Task: estimate the rev-vdW-DF2 result for IrO(CH2CHCHCH2) on Ir(111) (remark: this method missed its lab check).
Answer: ΔE_form (ref. Ir(s), CH4(g), H2O(g), H2(g)) 4.18 eV

Q: What does ωB97M-V//ωB97X-D3(BJ) give for the gas-phase dissociation i-Si4H10⁻ → SiH(SiH3)2⁻ + SiH3 (remark: not checked against measurements)?
A: The D(0 K) is 0.99 eV.

Q: What does HSE06 on r2SCAN geometries give for a Zn atom (neighbours O at 1.92, 1.97 and 2.00 Å; nearest metal Zn at 2.49 Å; 2.06 Å from the defect) with the most spin in its sphere at an O vacancy (charge +1; the missing O was bonded to 1 In and 3 Zn; nearest metals Zn at 1.6 Å, In at 2.1 Å, Zn at 2.1 Å, Zn at 2.5 Å and Zn at 3.1 Å) in amorphous indium zinc oxide with an atomic In:Zn ratio of 1:3 (remark: a learned potential made the glass; it may ionize in a larger cell; this form is never the stable one in HSE06)?
A: The local s spin magnetization inside the PAW sphere is 0.054 electrons, the p component of the local spin magnetization in the PAW sphere is 0.050 electrons and the d-orbital spin population in the atom's PAW sphere is 0.007 electrons.

Q: What does rev-vdW-DF2 give for SiO adsorption on Ru/Si-terminated CsCl-type RuSi(110) (remark: a pose that displaces a surface atom is lower)?
A: The zero-point energy change on adsorption (ΔZPE) is 0.04 eV, the sum of net atomic Bader charges over the adsorbate is 0.20 e, the adsorbate-induced work function change, one adsorbate per 0.97 nm² is 1.10 eV and the maximum harmonic vibrational wavenumber of the adsorbate is 1164 cm^-1.

Q: What does PBEsol on HSE06 geometries give for Mg on Ga's site next to a vacancy of Ga in wurtzite GaN (P63mc) (charge -1, spin 3/2, about C1 symmetry, nucleus: Ga with 4 N at 1.89 to 1.97 Å, 1.89 Å from the atom with the most spin) (remark: the isotropic part lacks core polarization)?
A: The A_iso(⁶⁹Ga) is -32.8 MHz and the Ga-69 dipolar hyperfine constant A_dip (A∥ = A_iso + 2A_dip) is 0.47 MHz.

Q: What does DFT (r2SCAN) give for an O atom (bonded to 3 In and 1 Zn; 3.54 Å from the defect) at interstitial H (charge -1; as a hydroxyl; nearest metals In at 2.6 Å, In at 2.6 Å, Zn at 2.7 Å, In at 2.7 Å and In at 2.9 Å) in amorphous indium zinc oxide with an atomic In:Zn ratio of 1:1 (remark: not checked against measurements; a learned potential made the glass; it may ionize in a larger cell; metals trap two of the electrons, and in HSE06 such forms are almost never as stable as charge +1; without the cell's charged background, about 0.2 eV higher per unit of positive charge; with the core hole its sign may differ)?
A: The O 1s binding energy shift in the initial-state approximation, relative to the O mean in the pristine film is -0.23 eV and the initial-state O 1s core-level binding energy shift relative to the same atom in the defect-free structure is 0.00 eV.

Task: estimate the vdW-DF2 result for SiH2Cl2 on the 0.25 ML hcp-O (2×2) precovered Ru(0001) surface (undissociated, 0.99 molecules/nm²) (remark: not checked against measurements; at best metastable, as a reacted form is lower in r2SCAN+rVV10).
Answer: energy of adsorption, negative when adsorption is favorable -0.47 eV

Task: estimate the hybrid DFT (HSE06) result for N on O's site next to Zn on Ga's site in InGaZnO4 (P2/m) (Ga and Zn ordered in rows, charge +3, spin 1/2, on the O site with 1 Ga and 3 In at a mean 2.15 Å, about C1 symmetry, nucleus: Zn with 4 O at 1.88 to 2.07 Å, part of the defect, 2.74 Å from the atom with the most spin) (remark: the isotropic part lacks core polarization).
Answer: isotropic hyperfine coupling constant of ⁶⁷Zn 2.76 MHz and axial hyperfine parameter b(⁶⁷Zn) (where A∥ = a + 2b) 0.54 MHz

Task: estimate the HSE06-D3(BJ)//r2SCAN+rVV10 with a CCSD(T) cluster correction result for the reaction GeH3C4H9(g) → GeH2C4H9* + H* (dissociative adsorption) at two bonded surface atoms (bare Si and bare Si) on otherwise H-covered Si(110) (1.25 nm² cell) (remark: not checked against measurements).
Answer: E_ads of the unreacted molecule (negative = bound) -0.65 eV

Q: What does r2SCAN+rVV10 give for CO adsorbed on amorphous Si2N2O with 1.7 NH2, 3.4 OH and 3.4 NH per nm² (coverage 0.85 per nm², intact) (remark: one small patch, and a learned potential made the glass; the surface is metastable, as it has a lower form; at best metastable, as a reacted form is lower in r2SCAN+rVV10)?
A: The adsorption-induced deformation energy of the surface is 0.00 eV, the adsorbate distortion energy is 0.00 eV, the adsorbate-surface interaction energy E_int at the adsorbed geometry is -0.24 eV, the non-local dispersion part of the adsorption energy is -0.12 eV, the ΔE_ZPE on adsorption is 0.03 eV and the maximum harmonic frequency of the adsorbate is 2192 cm^-1.

Q: What does one-shot HSE06 on r2SCAN+rVV10 orbitals and geometries give for a free-standing (100) slab of antipolar orthorhombic (Pbca) Hf0.5Zr0.5O2 with 6 cation layers (cations ordered in alternating Hf and Zr planes, 4 H2O added to each face of the 27 Å² surface cell, Miller indices for a 10.0 × 5.2 × 5.1 Å cell) (remark: not checked against measurements)?
A: The relative energy ΔE taking the bulk m-phase (P21/c) and isolated H2O at 0 K as zero is -119.6 meV per cation and the energy of the parent bulk crystal relative to the bulk monoclinic (P21/c) phase is 54.8 meV per cation.

Task: estimate the B2GP-PLYP-D3(BJ)//ωB97X-D3(BJ) result for the gas-phase dissociative ionization e⁻ + AlMeBr → AlBr + CH3⁺ + 2 e⁻ (remark: not checked against measurements).
Answer: thermochemical onset at 0 K 11.22 eV

Task: estimate the ωB97M-V//ωB97X-D3(BJ) result for the gas-phase dissociation Mg(SMe)2⁺ → Mg(SMe) + SMe⁺ (remark: not checked against measurements).
Answer: D(0 K) 3.94 eV

Task: estimate the LAK on r2SCAN geometries result for B-doped Ge (Fd-3m, 6.8×10²⁰ cm⁻³, 1.56 at.% substitutional B) (neutral dopants in a periodic supercell, undoped r2SCAN lattice parameters, without SOC, CBM taken at L) (remark: the same calculation in HSE06 missed its lab check).
Answer: Burstein–Moss shift of the undoped host at the same hole concentration in the rigid-band approximation 0.589 eV, conductivity effective mass of the undoped host with the same number of holes in the rigid-band model 0.296 m_0 and unscreened Drude plasma frequency of the pure host with equivalent rigid-band hole doping 1.78 eV

Q: What does r2SCAN with a full core hole give for an O atom (neighbours In at 2.07 Å (which has 5 O), In at 2.11 Å (5 O), In at 2.14 Å (6 O)) in amorphous-phase In2O3 (pristine structure from quench run 3, 1 eV line broadening, absolute energy scale set by the measured peak of ZnO) (remark: such values missed their lab check; a learned potential made the glass)?
A: The O K-edge XANES onset energy at σ = 0.25 Mb is 531.33 eV, the spectral centroid E_c of the oxygen K-edge absorption in the range 528 to 548 eV is 538.38 eV, the energy position of peak 1 of 3 in the O K-edge X-ray absorption near-edge structure is 533.2 eV, the O K-edge photoabsorption peak location (no. 2 of 3) is 535.6 eV and the oxygen K-edge NEXAFS peak position (3rd peak out of 3) is 540.0 eV.

Q: What does HSE06 ΔSCF on r2SCAN+rVV10 geometries give for an N atom (in C9H16HfN2; bonded to 2 C and Hf; accepting an H bond from O) of the adsorbed product of the step O-Hf(C5H5)(NMe2)2* + H → O-Hf(C5H5)(NMe2)(NMeCH2)* + H2 (earlier: HfCp(NMe2)3 binds at O-H and loses NMe2 as HNMe2) on α-cristobalite SiO2(101) surface with 4.9 single silanol groups per nm² (at a coverage of 0.61/nm²) (remark: not checked against measurements; the product may have lower forms)?
A: The binding-energy shift of the N 1s photoelectron line from that of N with 2 C and one Hf as bonded neighbours in the gaseous HfCp(NMe2)3 precursor is 0.60 eV.